Simulation summary

KBa₂SiO₄F(112) (I4/mcm) / r²SCAN / surface formation energy: 0.7 J/m2
Nb₂W₂AlC₃(10-11) (P6₃/mmc) / r²SCAN / surface formation energy: 2.1 J/m2
titanium dicarbide (TiC₂) (C2/c), (111) slab / r²SCAN / surface formation energy: 0.9 J/m2
lead fluorosilicate (PbSiF₆) (C2/c), (10-1) slab / r²SCAN+rVV10 / surface formation energy: 0.4 J/m2
Nb6Mo3PtIn2 (P42/mmc), (100) surface / r²SCAN / surface formation energy: 2.2 J/m2
Cs₃BiTe₃(102) (C2/c) / r²SCAN+rVV10 / surface formation energy: 0.2 J/m2
magnesium plumbide (Mg₂Pb) (P4₂/mnm), (310) slab / r²SCAN (remark: perhaps lowered by a distortion) / surface formation energy: 0.3 J/m2
CsAsTe(211) (P-42₁c) / r²SCAN+rVV10 (remark: perhaps lowered by a distortion) / surface formation energy: 0.3 J/m2
YbSn₃(110) (Pm-3m) / r²SCAN / surface formation energy: 0.6 J/m2
zinc-blende BP (F-43m), (100) surface / r²SCAN+rVV10 (remark: may be polar) / surface formation energy: 2.6 J/m2
Ta₂NbB₂(201) (Cmmm) / r²SCAN / surface formation energy: 3.4 J/m2
LiCa₃O(310) (Pm-3m) / r²SCAN / surface formation energy: 0.6 J/m2
SrAu₄Zn(11-22) (P-6m2) / r²SCAN / surface formation energy: 0.8 J/m2
NdCrOS₂(20-1) (C2/m) / r²SCAN / surface formation energy: 1.2 J/m2
Mg₂SbN₃(112) (Imm2) / r²SCAN (remark: may be polar) / surface formation energy: 1.8 J/m2
ScNbO4 (Pnc2), (010) surface / r²SCAN / surface formation energy: 1.6 J/m2
Ta2NiBe3 (R-3m), (11-20) surface / r²SCAN / surface formation energy: 2.9 J/m2
Al₄GeAs₃(111) (P-43m) / r²SCAN / surface formation energy: 0.7 J/m2
rock-salt silicon carbide(331) / r²SCAN / surface formation energy: 0.6 J/m2; vs lab value: SiC (phase not stated): mean surface energy = 2.8 J/m² (ceramic)
RhGa3 (Cmcm), (110) surface / r²SCAN / surface formation energy: 1.0 J/m2
ordered KAl₂Ge₀.₅Si₀.₅As(01-12) (P3m1) / r²SCAN+rVV10 / surface formation energy: 0.6 J/m2
Cu₃Ga(110) (Pm-3m) / r²SCAN / surface formation energy: 1.5 J/m2
MgIn(100) (Fd-3m) / r²SCAN / surface formation energy: 0.7 J/m2
Zr₂V₂C₃(101) (C2/m) / r²SCAN / surface formation energy: 2.3 J/m2
Bi₂O₂(SO₄) (C2/c), (110) slab / r²SCAN / surface formation energy: 0.5 J/m2
Ni₄BeSi(112) (P4mm) / r²SCAN / surface formation energy: 2.2 J/m2
(S₄)(S₆)(As₄O₆)₂(221) (Cm) / r²SCAN+rVV10 / surface formation energy: 0.1 J/m2
cesium metagermanate (Cs₂GeO₃) (C2/m), (001) slab / r²SCAN / surface formation energy: 0.3 J/m2
Sr₃RuO₅(110) (P4/mmm) / r²SCAN / surface formation energy: 0.9 J/m2
LuTa7O19 (P-6c2), (10-12) surface / r²SCAN / surface formation energy: 1.2 J/m2
VW₄Mo₄(001) (Fmmm) / r²SCAN / surface formation energy: 3.1 J/m2
YGaAl(11-28) (P6₃/mmc) / r²SCAN / surface formation energy: 1.3 J/m2